Calculated properties

calcium titanate (100) (Pnma)/lutetium oxide (110) (Ia-3) heterojunction | r²SCAN+rVV10 with HSE06 band edges | valence band offset E_v(film) − E_v(substrate) -1.24 eV | conduction band offset E_c(film) − E_c(substrate) -3.03 eV
copper scandium oxide (11-20) (P6_3/mmc)/titanium dioxide (112) (I4_1/amd) heterojunction | r²SCAN+rVV10 with HSE06 band edges | valence band offset E_v(film) − E_v(substrate) 2.07 eV | conduction band offset E_c(film) − E_c(substrate) 2.13 eV
Pnma Sb2Se3(100) on Pca21 CoAsS(010) | r²SCAN+rVV10 with HSE06 band edges | valence band offset E_v(film) − E_v(substrate) 0.15 eV | conduction band offset E_c(film) − E_c(substrate) -0.29 eV
cadmium telluride (110) (F-43m)/lanthanum vanadate (001) (P2_1/c) heterojunction | r²SCAN+rVV10 with HSE06 band edges | valence band offset E_v(film) − E_v(substrate) 3.19 eV | conduction band offset E_c(film) − E_c(substrate) -0.63 eV